Within harmonic transition-state theory on r²SCAN+rVV10//rev-vdW-DF2, the reaction RuCl* → Ru* + Cl* on Ru/Si-terminated CsCl-type RuSi(110) precovered with 14.4 Si per nm² (surface cell area 0.97 nm²) (remark: the same calculation in rev-vdW-DF2 missed its lab check on clean surfaces' barriers; the surface itself rearranges) is found to have a log₁₀(k_−1/s⁻¹), reverse step, per site with θ = 1 for each reacting adsorbate, T = 300 °C of 9.9.
Within harmonic transition-state theory on optB88-vdW//rev-vdW-DF2, H2O(ads) → OH(ads) + H(ads) on WSi2(112) (tetragonal, Si termination, O precoverage 14.5 nm⁻²) (surface cell area 1.24 nm²) (remark: the same calculation in rev-vdW-DF2 missed its lab check on clean surfaces' barriers; the surface itself rearranges; the layer rearranges into a lower form than its reference; the layer rearranges into a higher form than its reference, and a lower one may exist; the layer has a lower arrangement that the search missed; may include a further rebuilding of the surface; only an estimate, as no saddle converged) is found to have a log₁₀(k_−1/s⁻¹), reverse step, per site with θ = 1 for each reacting adsorbate, T = 300 °C of -9.7.
Within harmonic transition-state theory on RPBE//rev-vdW-DF2, SiH3Cl* → SiH3* + Cl*, Ni/Si-terminated NiSi(111), 1.3 iPr-amd nm⁻² precoverage (1.54 nm² cell, iPr-amd: N,N'-diisopropylacetamidinate) (remark: only an estimate, as no saddle converged) is found to have a log₁₀(k_−1/s⁻¹), reverse step, per site with θ = 1 for each reacting adsorbate, T = 300 °C of -3.0 and a log10 γ (reaction probability per gas-phase collision with the surface, no blocking by the layer, 300 °C) of -13.2.
the decomposition of surface-bound HCOOH to surface-bound CHOH and O on Ru(10-15) with 5.9 coadsorbed C2H5 per nm² (surface cell area 1.35 nm²) was studied in harmonic transition-state theory on optB88-vdW//rev-vdW-DF2 (remark: the same calculation in rev-vdW-DF2 missed its lab check on clean surfaces' barriers; the layer rearranges into a higher form than its reference, and a lower one may exist; the layer rearranges into a lower form than its reference; the layer has a lower arrangement that the search missed; the search may have missed a lower arrangement of the layer), where its log₁₀(k_−1/s⁻¹), reverse step, per site with θ = 1 for each reacting adsorbate, T = 300 °C equals -1.4.
Within harmonic transition-state theory on rev-vdW-DF2, O3(ads) → O2(ads) + O(ads) on MeCp-covered Rh(211) (1.7 MeCp/nm²) (surface cell area 1.78 nm²) (remark: this method missed its lab check on clean surfaces' barriers; the layer rearranges into a lower form than its reference; it may split as it lands; the layer has a lower arrangement that the search missed; no saddle was found on the path) is found to have a log₁₀(k_−1/s⁻¹), reverse step, per site with θ = 1 for each reacting adsorbate, T = 300 °C of -10.2.
Within harmonic transition-state theory on RPBE//rev-vdW-DF2, the reaction Ti(cyclo[CCHCHCHCH])Cl3* → TiCl3* + cyclo[CCHCHCHCH]* on Si-terminated C49-TiSi2(021) (axes a < c < b) (remark: the surface itself rearranges; the saddle has no imaginary mode on a rigid slab; a much lower path may exist; DFT didn't follow the whole path) is found to have a log₁₀(k_−1/s⁻¹), reverse step, per site with θ = 1 for each reacting adsorbate, T = 300 °C of 8.9.
the reaction H2* + I* → HI* + H* on Al-terminated Al3Ti(110) precovered with 6.4 I per nm² (surface cell area 1.4 nm²) was studied in harmonic transition-state theory on r²SCAN+rVV10//rev-vdW-DF2 (remark: the same calculation in rev-vdW-DF2 missed its lab check on clean surfaces' barriers; the layer has a lower arrangement that the search missed; the surface itself rearranges; may be too fast, as any rise to the separated fragments isn't counted; a reactant or product has no intact minimum), where its log₁₀(k_−1/s⁻¹), reverse step, per site with θ = 1 for each reacting adsorbate, T = 300 °C equals 3.9.
the reaction Ir(C2H4)2(acac)* + O* → Ir(C2H4)2* + CH3C(O)2CHC(CH3)O* on Ir(100) (acac: acetylacetonate) was studied in harmonic transition-state theory on r²SCAN+rVV10//rev-vdW-DF2 (remark: the same calculation in rev-vdW-DF2 missed its lab check on barriers; a bond is so stretched that an adsorbate may be little more than its pieces; the path may rise further; only an estimate, as no saddle converged), where its log₁₀(k_−1/s⁻¹), reverse step, per site with θ = 1 for each reacting adsorbate, T = 300 °C equals -2.6.
the reaction Cu(hfac)(vtms)* → Cu(vtms)* + hfac* on Al/Cu-terminated θ-CuAl2(101) (hfac: hexafluoroacetylacetonate, vtms: vinyltrimethylsilane, SiC5H12) was studied in harmonic transition-state theory on r²SCAN+rVV10//rev-vdW-DF2 (remark: the same calculation in rev-vdW-DF2 missed its lab check on barriers; the surface itself rearranges), where its log₁₀(k_−1/s⁻¹), reverse step, per site with θ = 1 for each reacting adsorbate, T = 300 °C equals 2.9.
surface reaction Si3H8* → SiH3SiH2* + SiH3* over Si-terminated tetragonal MoSi2(112) pre-covered by 6.5 Br atoms per square nanometre (surface cell area 1.24 nm²) was studied in harmonic transition-state theory on rev-vdW-DF2 (remark: this method missed its lab check on clean surfaces' barriers; the surface itself rearranges; the layer rearranges into a higher form than its reference, and a lower one may exist; the layer has a lower arrangement that the search missed; the barrier may be too high, as the path starts above the reactants' lowest state), where its log₁₀(k_−1/s⁻¹), reverse step, per site with θ = 1 for each reacting adsorbate, T = 300 °C equals -2.4.
Within harmonic transition-state theory on optB88-vdW//rev-vdW-DF2, the elementary step SiH2Cl2* → SiHCl2* + H* on NbSi2(10-12) (Si termination) with CH3O pre-adsorbed at 7.8 per nm² (surface cell area 1.53 nm²) (remark: the same calculation in rev-vdW-DF2 missed its lab check on clean surfaces' barriers; the surface itself rearranges; the saddle has no imaginary mode on a rigid slab; the layer rearranges into a higher form than its reference, and a lower one may exist) is found to have a log₁₀(k_−1/s⁻¹), reverse step, per site with θ = 1 for each reacting adsorbate, T = 300 °C of 5.8.
Within harmonic transition-state theory on rev-vdW-DF2, the reaction Ru(CH3CH(CH2)CH3)Cl(CO)3* + H* → RuCl(CO)3* + CH3CH(CH3)CH3* on Al/Ru-terminated RuAl(110) (remark: this method missed its lab check on barriers; a much lower path may exist) is found to have a log₁₀(k_−1/s⁻¹), reverse step, per site with θ = 1 for each reacting adsorbate, T = 300 °C of -2.4.
Within harmonic transition-state theory on RPBE//rev-vdW-DF2, the elementary step SiH2Cl2* → SiHCl2* + H* on TaSi2(10-12) (Si termination) with N(CH3)2 pre-adsorbed at 3.9 per nm² (surface cell area 1.53 nm²) (remark: the layer rearranges into a higher form than its reference, and a lower one may exist; the surface itself rearranges; getting through the layer probably has a higher barrier) is found to have a log₁₀(k_−1/s⁻¹), reverse step, per site with θ = 1 for each reacting adsorbate, T = 300 °C of 12.8.
the reaction Si3H8* → SiH3SiH2* + SiH3* on Si-terminated PtSi(011) (axes b < a < c) precovered with 15.8 Si per nm² (surface cell area 1.58 nm²) was studied in harmonic transition-state theory on RPBE//rev-vdW-DF2 (remark: the surface itself rearranges; the layer rearranges into a lower form than its reference; the search may have missed a lower arrangement of the layer), where its log₁₀(k_−1/s⁻¹), reverse step, per site with θ = 1 for each reacting adsorbate, T = 300 °C equals -8.8.
Within harmonic transition-state theory on RPBE//rev-vdW-DF2, the decomposition of CHNH* to CH* + NH* on Al(CH3)-covered Al/Ni-terminated NiAl(110) at 5.3 Al(CH3)/nm² (surface cell area 0.94 nm²) (remark: an adsorbed state may be short-lived) is found to have a log₁₀(k_−1/s⁻¹), reverse step, per site with θ = 1 for each reacting adsorbate, T = 300 °C of 1.4.
Within harmonic transition-state theory on optB88-vdW//rev-vdW-DF2, the reaction Ni(EtCp)* → Ni* + (EtCp)* on Al-terminated Ni2Al3(10-11) (remark: the same calculation in rev-vdW-DF2 missed its lab check on barriers; the surface itself rearranges; a lower minimum than the products' lies just after the saddle; DFT didn't follow the whole path) is found to have a log₁₀(k_−1/s⁻¹), reverse step, per site with θ = 1 for each reacting adsorbate, T = 300 °C of 3.3.
Within harmonic transition-state theory on optB88-vdW//rev-vdW-DF2, the surface reaction cyclo[CH(SiI2)CHCHCHCH]* → cyclo[CH(SiI)CHCHCHCH]* + I* over the Si-terminated (110) plane of Mo5Si3 (remark: the same calculation in rev-vdW-DF2 missed its lab check on barriers; a bond is so stretched that an adsorbate may be little more than its pieces; only an estimate, as no saddle converged) is found to have a log₁₀(k_−1/s⁻¹), reverse step, per site with θ = 1 for each reacting adsorbate, T = 300 °C of 6.0.
Within harmonic transition-state theory on optB88-vdW//rev-vdW-DF2, the reaction NiCp2* → Ni(cyclo[CCHCHCHCH])(Cp)* + H* on Ni-terminated δ-Ni2Si(100) (axes b < a < c) (remark: the same calculation in rev-vdW-DF2 missed its lab check on barriers; an adsorbate's ring lies on the surface, and has nearly left its metal) is found to have a log₁₀(k_−1/s⁻¹), reverse step, per site with θ = 1 for each reacting adsorbate, T = 300 °C of -13.8.
the reaction Si3H8* → SiH3SiH2* + SiH3* on Co/Si-terminated CoSi(100) precovered with 1.9 (Cp) per nm² (1.56 nm² cell) was studied in harmonic transition-state theory on rev-vdW-DF2 (remark: this method missed its lab check on clean surfaces' barriers), where its log₁₀(k_−1/s⁻¹), reverse step, per site with θ = 1 for each reacting adsorbate, T = 300 °C equals 2.6 and its log10 γ (reaction probability per gas-phase collision with the surface, no blocking by the layer, 300 °C) equals 0.0.
Within harmonic transition-state theory on r²SCAN+rVV10//rev-vdW-DF2, the reaction SiCl4* → SiCl3* + Cl* on Si-terminated NiSi2(111) precovered with 13.0 Si per nm² (1.15 nm² cell) (remark: the same calculation in rev-vdW-DF2 missed its lab check on clean surfaces' barriers; the surface itself rearranges; the saddle is mainly another motion than the bond's breaking) is found to have a log₁₀(k_−1/s⁻¹), reverse step, per site with θ = 1 for each reacting adsorbate, T = 300 °C of -2.2.
the reaction SiHCl3* → SiHCl2* + Cl* on Si-terminated Mo3Si(110) precovered with 8.9 Cl per nm² (1.35 nm² cell) was studied in harmonic transition-state theory on RPBE//rev-vdW-DF2 (remark: the layer rearranges into a higher form than its reference, and a lower one may exist; the saddle has no imaginary mode on a rigid slab; the surface itself rearranges; DFT didn't follow the whole path; the saddle is mainly another motion than the bond's breaking), where its log₁₀(k_−1/s⁻¹), reverse step, per site with θ = 1 for each reacting adsorbate, T = 300 °C equals 4.5.
Within harmonic transition-state theory on RPBE//rev-vdW-DF2, Si3H8(ads) → SiH3SiHSiH3(ads) + H(ads) on TiSi(210) (Si termination, b < c < a setting) (remark: an adsorbate has partly split; it probably has a faster way to split) is found to have a log₁₀(k_−1/s⁻¹), reverse step, per site with θ = 1 for each reacting adsorbate, T = 300 °C of 6.0.
SiF3N(CH3)2(ads) → SiF2N(CH3)2(ads) + F(ads) on HfSi(210) (Si termination, b < c < a setting) was studied in harmonic transition-state theory on RPBE//rev-vdW-DF2 (remark: the barrier may be too low, as DFT didn't follow the whole path; DFT didn't follow the whole path), where its log₁₀(k_−1/s⁻¹), reverse step, per site with θ = 1 for each reacting adsorbate, T = 300 °C equals 1.2 and its log10 of the reactive sticking probability at 300 °C equals -11.4.
Within harmonic transition-state theory on optB88-vdW//rev-vdW-DF2, the reaction CH3C(C)NCCHN* → CH3C(C)NC* + HCN* on Al/Co-terminated CoAl(110) precovered with 14.3 Al per nm² (0.91 nm² cell) (remark: the same calculation in rev-vdW-DF2 missed its lab check on clean surfaces' barriers; the barrier may be too high, as the path starts above the reactants' lowest state; the surface itself rearranges; the barrier may be too low, as DFT didn't follow the whole path) is found to have a log₁₀(k_−1/s⁻¹), reverse step, per site with θ = 1 for each reacting adsorbate, T = 300 °C of 2.5.